Fe3Ge4Rh (R3), (01-12) facet
functional: r²SCAN
E_surf: 1.0 J/m²

PtTiSF6 (C2221)
functional: r2SCAN+U+rVV10
density: 5.33 g/cm3
energy relative to competing phases: 18 meV atom⁻¹

FeMgMnS3 (Pnma)
functional: r2SCAN+rVV10
density: 3.67 g/cm3
energy relative to competing phases: 114 meV atom⁻¹
cohesive energy: 4.24 eV/atom

Cu5GaO4 (P-3m1)
functional: r²SCAN
E_form: -0.9 eV/atom

Ge2TaV (P2_1)
functional: r²SCAN
density: 10.06 g/cm3
energy relative to competing phases: 85 meV atom⁻¹
cohesive energy: 5.37 eV/atom
density of states at the Fermi energy: 0.40 per eV per atom

Co4Pd (I4/m), (231) facet
functional: r2SCAN+rVV10
E_surf: 2.5 J/m²

AsGeSbSe5 (Pna2_1)
functional: r2SCAN+rVV10
net magnetic moment μ: 0.0 μB/atom

Fe2Nb (Fd-3m)
functional: r2SCAN+rVV10
shear modulus G: 92 GPa
elastic modulus: 235 GPa